Simulation summary

| compound | symmetry | system | functional | remark | ionisation energy [eV] | experiment |
|---|---|---|---|---|---|---|
| orthorhombic BaEr$_{2}$Te$_{4}$ (100) | Pnma | - | r²SCAN+rVV10 | 4f levels left out | 4.47 | - |
| BaSO4 | Pnma | (210) surface | DFT (r2SCAN) | - | 7.14 | - |
| Cu2MgSnSe4 | I-42m | (001) surface | DFT (r2SCAN) | - | 5.06 | - |
| hexagonal zinc monosulfide (11$\bar{2}$0) | P6$_{3}$mc | - | DFT (r2SCAN) | - | 6.33 | ZnS (phase not stated): ionisation energy = 7.5 eV |